First-principles data

crystal; space group; system; measured; functional; remark; result
Ru₃TaTi₂(010) slab; Cmmm; 6.5 Å slab; -; GGA-PBEsol; -; surface energy 2.66 J m⁻²
ordered MgSe₀.₇₅S₀.₂₅; R3m; -; -; HSEsol; -; ΔH_mix relative to MgSe (I-43m) and MgS (I-43m) 1.654 meV/atom
LiScSe₂; P-42₁m; -; -; r²SCAN; -; V/N 21.1 Å³ per atom
LuO₄W(010) slab; P2/c; 11.0 Å slab; -; HSE03; doubtful; E_vac − E_CBM 3.35 eV
Cu₂Mg₂Sn₂Sr; R-3m; indium substitutional on magnesium, site fraction 1/8; -; r²SCAN; -; substitution energy E_sub 0.69 eV
AgAu₄Pt(010) slab; Cmc2₁; 14.8 Å slab; -; rMS-RPBEl; -; electronic DOS in a window of about ±0.2 eV centered on the Fermi energy 0.358 states/eV per atom
Au₃MnNi₆Pd₂; Pmm2; -; -; MACE-MPA-0 (machine-learned potential); -; B0 156 GPa
wolframite-type InO₄V; P2/c; bismuth substitutional on indium, site fraction 1/4; -; HSE; -; substitution energy E_sub 1.33 eV
In₄Pd₂Sc₃; P3; hafnium substitutional on scandium, site fraction 1/9; -; rMS-RPBEl; doubtful: it includes the strain energy of another functional's geometry; substitution energy E_sub 0.84 eV
Mg₂O₄Si; Cmc2₁; cobalt substitutional on magnesium (6-fold site), 8.33% Co doping; -; HSE; -; "a-axis length 2.758 Å; b-axis length 9.396 Å; c-axis lattice parameter 9.361 Å; average of the 6 shortest interatomic distances from the doping site 2.078 Å; relative change in volume per atom 0.248 %"
epsilon-NNi₃; -; magnesium substitutional on nickel, site fraction 1/18; -; MACE-MPA-0 (machine-learned potential); -; substitution energy E_sub -0.65 eV
LaPd4Ag2; I4/mmm; -; -; HISS; -; electronic DOS in a window of about ±0.4 eV centered on the Fermi energy 0.279 states/eV per atom
Nb(10-10) slab; P6₃/mmc; 14.1 Å slab; Nb (Im-3m): mean surface energy = 2.21 J/m² (at melting point, in vacuum, zero creep); GGA-PBEsol; -; surface energy 2.34 J m⁻²
FH₅Rb₂Si; I4mm; -; -; GGA-PBEsol; -; V/N 14.8 Å³ per atom
Ag₃Pt(311) slab; Pm-3m; 3.6 Å slab; -; HSE; doubtful; electronic DOS in a window of about ±0.2 eV centered on the Fermi energy 0.269 states/eV per atom
AgAu₃; Cmmm; lithium substitutional on silver, site fraction 1/8; -; SevenNet-0 (machine-learned potential); -; substitution energy E_sub -1.11 eV
H₂PdRb₂(100) slab; I4/mmm; 10.6 Å slab; -; HSE; -; calculated band-gap energy 0.00 eV
Ir₃Zn₂; R-3m; -; -; GGA-PBEsol; without LO-TO splitting; highest optical phonon frequency at Γ 247 1/cm
BaSr4O5; C2/m; (010) surface, 5.5 Å film; -; r2SCAN+D4; -; ionization energy 2.85 eV
ordered Mg₀.₅Hg₀.₅S(11-20) slab; R-3m; 7.9 Å slab; -; HSE; -; calculated band-gap energy 3.17 eV
CdHgS₃Zn; P2₁; silver substitutional on mercury, site fraction 1/6; -; HSE; doubtful: it includes the strain energy of another functional's geometry; substitution energy E_sub 1.53 eV
IrV₅(010) slab; Cmmm; 6.2 Å slab; -; r²SCAN; -; electronic DOS in a window of about ±0.2 eV centered on the Fermi energy 1.309 states/eV per atom
Se₂Zr; Pca2₁; -; -; PET-OMat-S (machine-learned potential); -; V/N 23.6 Å³ per atom
C₂₂Ge₂Si₁₅Zr₉; P3; closely spaced dopants; -; r²SCAN; doubtful; total spin magnetic moment of the cell 0.000 μ_B